First-principles data

rubidium potassium bismuth iodide (RbK₂BiI₆) (#146), substitutional Cs on the K site (site 1 of 2), on 1 of 8 sublattice sites; r²SCAN; substitution energy -0.15 eV
Mo₃S₅Se₃Ti (#8), substitutional Sb on the Mo site (site 3 of 3), on 1 of 6 sublattice sites; HSE06+D3(BJ); substitution energy 4.18 eV
La₂O₇Sn₂ pyrochlore, substitutional Sc on the Sn site, on 1 of 8 sublattice sites; r²SCAN; substitution energy -2.41 eV
β-P₂W, substitutional Al on the W site, on 1 of 12 sublattice sites; TM (remark: doubtful: it includes the strain energy of another functional's geometry); substitution energy 2.04 eV
barium titanium oxide (Ba₄Ti₃O₁₀) (#42), substitutional Hf on the Ti site (site 1 of 2), on 1 of 6 sublattice sites; PBEsol; substitution energy -0.89 eV
zircon-type BiO₄V, substitutional Y on the vanadium site, on 1 of 6 sublattice sites; r²SCAN; substitution energy 3.25 eV
tantalum tungsten nitride (TaWN) (#129), substitutional Nb on the Ta site, on 1 of 8 sublattice sites; LDA (remark: doubtful: it includes the strain energy of another functional's geometry); substitution energy -0.12 eV
magnesium mercury zinc telluride (Mg₂HgZnTe₄) (#6), substitutional I on the Te site (next to 1 Hg, 1 Mg and 2 Zn), on 1 of 16 sublattice sites; PBEsol; substitution energy 0.43 eV
Zr5Pb3P (P63/mcm), S substituting for P, 1 in 4; HSE06; substitution energy -0.37 eV
Rh-Pt-Zn compound RhPt₃Zn₄ (#123), substitutional Ga on the Zn site, on 1 of 16 sublattice sites; SOGGA; substitution energy -0.47 eV
D022 Al₃Nb, substitutional Cu on the Al site (site 2 of 2), on 1 of 27 sublattice sites; PBEsol; substitution energy 0.66 eV
HfSe₃Te₃Zr₂, substitutional Br on the Te site (site 3 of 3) in a sheet, on 1 of 9 sublattice sites; HSE06 (remark: doubtful: it includes the strain energy of another functional's geometry); substitution energy -0.64 eV
C₃Ge₅Si₄Sn₄ (#1), substitutional Ga on the Si site (site 1 of 4), on 1 of 8 sublattice sites; optPBE-vdW (remark: doubtful: it includes the strain energy of another functional's geometry); substitution energy -0.44 eV
YPt3P (Pm), As substituting for P, 1 in 6; r²SCAN; substitution energy 0.97 eV
rubidium calcium zinc fluoride (Rb₂CaZnF₆) (#225), substitutional O on the F site, on 1 of 24 sublattice sites; HSE06 (remark: doubtful: it includes the strain energy of another functional's geometry); substitution energy 4.06 eV
CN₅Nb₂Ti₄ (#12), substitutional O on the N site (site 3 of 3), on 1 of 15 sublattice sites; MACE-MPA-0 (machine-learned potential); substitution energy -1.41 eV